Computed values

Ni3In2Ag (P6/mmm)
functional: AM05
density of states within about 0.2 eV of the Fermi energy: 0.780 states/eV per atom

Hf2TaNbC4 (I4/mmm, no. 139)
functional: DFT-r2SCAN
density of states within about 0.2 eV of the Fermi energy: 0.276 states/eV per atom

Nb5VMo2 (C2, no. 5), -4.5% uniaxial deformation along [100]
functional: DFT-HSE06
volume per atom: 16 Å3/atom

kotulskite (palladium monotelluride) (P6_3/mmc, no. 194), under biaxial strain of -2.4% in the (10-10) plane
functional: DFT (LDA)
density of states within about 0.2 eV of the Fermi energy: 0.496 states/eV per atom
average vF: 5.910 10⁵ m/s
strain energy Es: 10.20 meV atom⁻¹
average in-plane stress (σxx + σyy)/2 (tensile > 0): -3.401 GPa